| Compound | Space group | System | Theory | Remark | Electron work function [eV] |
|---|---|---|---|---|---|
| β-TcCl3 | - | 2D sheet, 2-layer | rVV10 | - | 5.5 |
| V2WSi2 (vanadium tungsten silicide) | P4/mbm | (100) surface, 12.9 Å thick film | r²SCAN | - | 4.7 |
| W5Ag2 | C2/m | (110) surface, 8.7 Å film | HSE12s | - | 4.6 |
| PtPd2Ag6 | C2/m | (100) surface, 12.7 Å film | HSE | - | 4.2 |
| Hf2AlSi2 (hafnium aluminum silicide) | Immm | (100) surface, 3.8 Å thick film | r²SCAN | doubtful: the cells may differ in a second way, such as a distortion that only some of them made, so their differences needn't come from the stated change | 4.5 |
| Ca-La-Au compound Ca2LaAu2 | - | (101) surface slab, ~8 Å thick, indexed on the ordered crystal's axes | rMS-RPBEl | - | 2.7 |
| IrCu | C2/m | (010) surface, 8.0 Å film | r²SCAN | - | 4.7 |
| Nb-Pd-Zn compound NbPdZn2 | - | (110) surface slab, ~8 Å thick, indexed on the ordered crystal's axes | HSE | - | 4.3 |
| Co-Pt-Cu-Al compound CoPtCuAl5 | - | (110) surface slab, thickness ≈ 8 Å, In substituted for the outermost Al | r²SCAN | - | 4.3 |
| Bi2Te3-type In2Te3 | - | 2D sheet, 1 ML | r²SCAN | - | 5.6 |
| Ir-Pt compound IrPt | P4/nmm | (100) surface, 6.8 Å thick film | r2SCAN+SOC | - | 5.0 |
| SrAu3 | R-3m | (10-10) surface, 12.1 Å film | r2SCAN+SOC | - | 3.8 |
| Ba8Sr6Ir | R-3 | (11-20) surface, 11.4 Å film | r²SCAN | - | 2.4 |
| MgPd3P (magnesium palladium phosphide) | - | (010) surface slab, thickness: approx. 8 Å, indexing: ordered cell, substitution: Li for outermost Mg | GGA-PBEsol | - | 4.4 |
| Ta-Nb-Rh compound Ta3Nb4Rh | - | (110) surface slab, thickness ≈ 9 Å, V substituted for the outermost Nb | HISS | doubtful | 4.1 |
| Nb3Te2 | I4/mmm | sheet, 1 layer | r2SCAN+rVV10 | - | 3.9 |